Computed values

With DFT (PBEsol), we obtain for Mn2Pt3Zn (space group P-3m1) (with the lattice vectors of Mn2Co3Zn) a magnetization M of 1.10 μ_B/atom.